1. one adsorbed Ta atom on an Pd(111) substrate: DFT (PBEsol) distance to the nearest Pd atom (at the easiest hop's saddle) 2.28 Å, height above the clean surface's outermost atom (at the easiest hop's saddle) 1.54 Å, Bader charge (at the easiest hop's saddle) 1.19 e, magnitude of its Hirshfeld spin moment (at the easiest hop's saddle) 0.00 μB